Computed values

At the DFT (r2SCAN) level, IrAl3 [P63/mmc] (Na3As-type structure, in shear on (01-10) along [2-1-10], other stresses relaxed) shows a volumetric strain at a shear strain of 21% of 3.3 % and a volumetric strain at a shear strain of 21.9% of 3.6 %.